Computed values

| compound | symmetry | system | method | remark | result |
|---|---|---|---|---|---|
| ordered Cs$_2$CaCl$_2$I$_{0.5}$Br$_{1.5}$ | Amm2, no. 38 | ε_[010] = +0.5%, uniaxial | r2SCAN | - | average volume per atom 38.8 Å³ per atom |
| Ru$_3$Ni$_2$Cu | P4mm, no. 99 | (001)-plane biaxial strain: -1.5% | r2SCAN | - | lattice constant a 2.594 Å; length of lattice vector c 10.92 Å; ρ 10.94 g/cm3; ⟨d$_{NN}$⟩ 2.542 Å; shortest center-to-vertex distance in the Ni coordination polyhedron 2.486 Å; longest Ni–neighbour distance in the first coordination sphere 2.594 Å |
| CrCo2Ge | P4/mmm | +1.6% biaxial strain in the (110) plane | WC | - | DOS within ~0.2 eV of E$_F$ 0.516 states/eV per atom; ⟨v$_F$⟩ 2.307 10⁵ m/s; spin polarization near the Fermi level 86.51 %; max. atomic spin moment m$_s$ 1.995 μ_B |
| Au | Fm-3m | +1.2% uniaxial strain along [110] | r2SCAN | doubtful: the k-mesh, or the interpolation on it, may be too coarse | E(ε) − E(0) -0.793 meV/atom; axial stress under uniaxial loading (tensile positive) -0.596 GPa |
| Fe$_6$CoGe | P4/mmm, no. 123 | - | LDA | doubtful: it includes the strain energy of another functional's geometry | formation energy -0.04 eV per atom |
| Ca$_3$TaO$_6$ | C2/m, no. 12 | - | PBEsol | - | DOS within ~0.2 eV of E$_F$ 0.989 states/eV per atom |
| CoCu4Sn7 | Cmm2 | - | PBEsol | - | average volume per atom 19.0 Å³ per atom |
| CS$_2$ | Cmce, no. 64 | pressure: 1 GPa | GW (G₀W₀@r2SCAN) | - | calculated band gap E$_g$ 5.42 eV |
| CaHfPb$_2$O$_6$ | P4mm, no. 99 | - | SevenNet-l3i5 (machine-learned potential) | without LO-TO splitting | top zone-centre optical mode 698 cm-1 |
| TiCl2 | Fmm2 | +0.5% biaxial strain in the (010) plane | r2SCAN+rVV10 | - | E(ε) − E(0) 0.384 meV/atom; half-trace of the in-plane stress tensor (compression negative) 0.869 GPa |
| Sr2Ni6Sn | C2/m | -1% uniaxial strain along [100] | HSE06 | - | calculated band gap E$_g$ 0.00 eV |
| ordered Ba$_{0.5}$Ca$_{0.5}$O | P4/nmm, no. 129 | - | HSE06 | - | threshold energy for strong absorption (10 per micrometer) 5.532 eV; optical reflectance for 589 nm light 9.805 %; RI at 589 nm 1.912; imaginary part of the refractive index at 589 nm 0.000; RI at 193 nm 2.502; imaginary part of the refractive index at 193 nm 0.592 |